Computed values

Compound & System & Method & Remark & Isotropic ¹¹⁹Sn hyperfine coupling a [MHz] & Axial ¹¹⁹Sn hyperfine coupling b (A∥ = a + 2b) [MHz] \\
\hline
cassiterite (tin(IV) oxide) & Ca$_{\mathrm{Sn}}$, charge +1, spin 3/2, about Cs symmetry, nucleus: Sn with 6 O at 1.99 to 2.15 Å, 2.15 Å from the atom with the most spin & DD-PBE0 on HSE06 geometries & the ground state is unsure; the isotropic part lacks core polarization & 43.7 & 1.54 \\